Compound & Space group & System & Theory & Remark & Electron affinity [eV] \\
\hline
MgTi2O2(PO4)2 & P21/c, #14 & (001) surface, Ti-terminated, with 2 O beneath, from the bulk band edges & DFT-HSE06 & - & 2.88 \\
TlSmSe2 & R-3m, #166 & (0001) surface, terminated by half a layer of Tl, with Se beneath, from the bulk band edges & DFT-HSE06 & 4f levels left out & 2.21 \\